Calculated properties

clean (101) surface of anatase TiO2 with 3.4 O nm⁻² exchanged for F at a ratio of 2 F per O, A = 1.16 nm² per surface cell by r2SCAN+rVV10 (remark: from a provisional projection) => F-Ti ICOHP (avg.), added F attached to 1 Ti -6.41 eV, avg. F-Ti bond order from ICOBI, added F on 1 Ti 0.97